GaAgTeS in Cc, Ti_Ga defect | r2SCAN+rVV10, against HSE06's band edges | defect donor level below the conduction band edge: 0.92 eV | deepest defect level measured from the nearest band edge: 0.71 eV | defect-related photoluminescence (PL) peak energy: 0.77 eV | classical barrier for nonradiative carrier capture: 1.00 eV
Hf4CN in I4_1md, Zn_i defect | DFT-r2SCAN | Zn binding energy (one added atom): -2.65 eV | insertion voltage for a single Zn atom: -1.32 V | relaxation volume of one Zn interstitial: 10.7 Å³ | Zn-induced change in net cell magnetic moment (one atom added): 0.00 μ_B
LaAg2Al2 in P4/nmm, (111) surface | DFT-r2SCAN | electron work function: 3.67 eV
Sc4SbTe3 in I4/mmm | DFT-r2SCAN | mass density: 5.56 g/cm^3 | decomposition energy ΔEd (compound minus competing phases): 52 meV atom⁻¹ | cohesive energy: 4.44 eV atom⁻¹ | DOS(EF): 0.58 per eV per atom
SnHgCu2Te2Se2 in Fmm2 | r2SCAN+rVV10 | mass density: 6.61 g/cm^3 | decomposition energy ΔEd (compound minus competing phases): 32 meV atom⁻¹ | cohesive energy: 3.09 eV atom⁻¹
perovskite dysprosium orthogallate(001) surface | DFT-r2SCAN | surface energy: 1.59 J m⁻²
HgAs in P-3m1 | optB86b-vdW | mass density: 8.31 g/cm^3
Mg5Ag3 in I4/mcm | DFT-r2SCAN | B0: 60 GPa
Y3GaTe2 in C2/m | r2SCAN+rVV10 | average volume per atom: 28.2 A^3/atom
ScPrS3(121) surface in Pnma | DFT-r2SCAN | surface energy: 0.74 J m⁻²
Cr8Mg3SbF48 in P-1 | r2SCAN+U+rVV10 (remark: the magnetic order is undecided) | magnetic moment: 0.18 Bohr magnetons per atom
RuLa2(001) surface in Pnma | DFT-r2SCAN | surface energy: 0.74 J m⁻²
GaCo2Gd2C in Immm | DFT-r2SCAN | average volume per atom: 17.2 A^3/atom
Sn15Zn16CrSb16As16 in P1 | r2SCAN+rVV10 | B0: 57 GPa
GaCuTeSe in Cc | DFT-r2SCAN | mass density: 5.76 g/cm^3 | decomposition energy ΔEd (compound minus competing phases): 14 meV atom⁻¹ | cohesive energy: 3.33 eV atom⁻¹
monoclinic AlGaO3 | r2SCAN+rVV10 | crystal elongation from the Wulff construction: 1.28 | flatness of the equilibrium crystal shape: 1.502 | fraction of the Wulff shape covered by the predominant {hkl} family: 42 % | area-averaged γ of the equilibrium crystal shape (ECS): 1.16 J m⁻² | ΔEf (5 nm particle): -2.621 eV atom⁻¹ | particle sphericity from the Wulff construction: 0.82
Nd3NS3 in Pnma | DFT-HSE06 (remark: 4f levels left out) | computed smallest direct band-gap energy Eg,dir: 2.06 eV | computed E_gap with SO coupling: 2.05 eV
DyHf4N6 in C2/m | DFT-r2SCAN | average volume per atom: 13.0 A^3/atom
BeCu2GeTe4(100) surface in I-4 | r2SCAN+rVV10 | semi-local DFT ionization potential (IP): 4.63 eV | electron affinity at the semilocal level: 4.45 eV
Cu3CaSe3 in R-3 | DFT-r2SCAN | modulus of rigidity: 23 GPa | elastic modulus: 60 GPa
thallium indium diselenide in I4/mcm | HSE06+D3 | computed smallest direct band-gap energy Eg,dir: 0.93 eV | computed E_gap with SO coupling: 0.72 eV | mass density: 7.46 g/cm^3 | decomposition energy ΔEd (compound minus competing phases): -48 meV atom⁻¹ [measured: smallest direct gap 1.36 eV (TlSe type, single crystal, forbidden direct transition fit, optical absorption), band gap 1.22 eV (single crystal, 300 K, indirect), density 7.18 g/cm³ (tetragonal, single crystal, 293 K)]
NiVTe2 in Pmna | DFT-r2SCAN | largest atom-resolved magnetic moment: 1.77 μ_B | magnetisation μ0M: 0.00 T | magnitude of the spin polarisation of the Fermi-level density of states: 0.00 % | FM stabilisation energy against the most favourable competing order: -47 meV per magnetic atom
PdCuS2 in Pmna | DFT-r2SCAN | formation energy from the elements: -0.35 eV atom⁻¹
SnHgAg2TeS3 in Cm, H_i defect | r2SCAN+rVV10, against HSE06's band edges | defect formation energy of interstitial hydrogen in the +1 charge state for EF at the top of the valence band: 0.51 eV